{"formula": "tetragonal K2HgO2", "sg": "I4/mmm", "case": "-1% uniaxial strain along [110]", "xc": "HSE06@PBE", "calculated VBM–CBM gap [eV]": 3.56}
{"formula": "tetragonal Li2HfVO4", "sg": "P4/mmm", "xc": "LAK", "calculated VBM–CBM gap [eV]": 0.00}